Calculated properties

At the r²SCAN level, monoclinic Ca₃Ga₂Sn₄ in C2/m, no. 12 shows an elastic constant (C11) of 52.7 GPa, an elastic constant (C12) of 42.7 GPa, an elastic constant (C13) of 26.3 GPa, an elastic constant (C22) of 88.4 GPa, an elastic constant (C23) of 26.7 GPa and an elastic constant (C33) of 73.7 GPa.

According to r²SCAN, monoclinic Ca₂CuWO₆ in P2₁/c, no. 14 (remark: elastically unstable) has an elastic constant (C44) of 95.6 GPa, an elastic constant (C55) of 79.4 GPa, an elastic constant (C66) of -49.3 GPa, an elastic constant (C15) of 10.0 GPa, an elastic constant (C25) of -5.1 GPa and an elastic constant (C35) of 16.7 GPa.

At the r²SCAN level, orthorhombic Y₄Ni₃Zn in Pmm2, no. 25 shows an elastic constant (C44) of 31.7 GPa, an elastic constant (C55) of 22.5 GPa and an elastic constant (C66) of 32.4 GPa.

At the r²SCAN level, rhombohedral Sc₃O in R3̄c, no. 167 shows an elastic constant (C11) of 139 GPa, an elastic constant (C12) of 78.9 GPa, an elastic constant (C13) of 56.4 GPa, an elastic constant (C33) of 175 GPa, an elastic constant (C44) of 54.3 GPa and an elastic constant (C14) of -7.4 GPa.

At the r²SCAN level, tetragonal Zr₃CuZn₂ in P4/mmm, no. 123 shows an elastic constant (C11) of 140 GPa, an elastic constant (C12) of 97.4 GPa, an elastic constant (C13) of 107 GPa, an elastic constant (C33) of 140 GPa, an elastic constant (C44) of 54.6 GPa and an elastic constant (C66) of 43.3 GPa.

According to r²SCAN, monoclinic KLiZnO₂ in C2/m, no. 12 has an elastic constant (C46) of 1.0 GPa.

At the r²SCAN level, rhombohedral Mg₂Rh₃Ge₂ in R3m, no. 160 shows an elastic constant (C11) of 234 GPa, an elastic constant (C12) of 106 GPa, an elastic constant (C13) of 93.0 GPa, an elastic constant (C33) of 203 GPa, an elastic constant (C44) of 46.4 GPa and an elastic constant (C14) of 2.4 GPa.

At the r²SCAN level, Y3Fe2Si3 in Cmcm shows an elastic constant (C44) of 60.8 GPa, an elastic constant (C55) of 77.5 GPa and an elastic constant (C66) of 90.7 GPa.

At the r2SCAN+rVV10 level, triclinic C₁₈H₃₀Ag₆N₄O₁₈S₂ in P1̄, no. 2 shows an elastic constant (C44) of 8.0 GPa, an elastic constant (C55) of 5.6 GPa, an elastic constant (C66) of 4.9 GPa, an elastic constant (C14) of -2.1 GPa, an elastic constant (C15) of 5.9 GPa and an elastic constant (C16) of -1.6 GPa.

At the r²SCAN level, orthorhombic LaAg₂Al₁₀ in Fmmm, no. 69 shows an elastic constant (C11) of 142 GPa, an elastic constant (C12) of 57.6 GPa, an elastic constant (C13) of 60.8 GPa, an elastic constant (C22) of 157 GPa, an elastic constant (C23) of 63.6 GPa and an elastic constant (C33) of 116 GPa.

At the r²SCAN level, Ni5ZnAl2 in Cmmm shows an elastic constant (C11) of 243 GPa, an elastic constant (C12) of 161 GPa, an elastic constant (C13) of 160 GPa, an elastic constant (C22) of 275 GPa, an elastic constant (C23) of 125 GPa and an elastic constant (C33) of 281 GPa.

At the r²SCAN level, monoclinic AgAsO₄ in C2/c, no. 15 shows an elastic constant (C44) of 15.2 GPa, an elastic constant (C55) of 42.6 GPa, an elastic constant (C66) of 24.3 GPa, an elastic constant (C15) of -17.6 GPa, an elastic constant (C25) of 10.4 GPa and an elastic constant (C35) of -13.4 GPa.

At the r2SCAN+rVV10 level, monoclinic La₂Y₂S₃ in C2/m, no. 12 shows an elastic constant (C46) of -15.0 GPa.

At the r²SCAN level, UCoGe in Pnma shows an elastic constant (C44) of 50.9 GPa, an elastic constant (C55) of 66.0 GPa and an elastic constant (C66) of 54.7 GPa.

According to r²SCAN, monoclinic Ti₅O₂ in C2/c, no. 15 has an elastic constant (C46) of -17.9 GPa.

According to r²SCAN, tetragonal Nb₅VMo₄ in P4/mmm, no. 123 has an elastic constant (C11) of 347 GPa, an elastic constant (C12) of 114 GPa, an elastic constant (C13) of 127 GPa, an elastic constant (C33) of 334 GPa, an elastic constant (C44) of 43.2 GPa and an elastic constant (C66) of 48.7 GPa.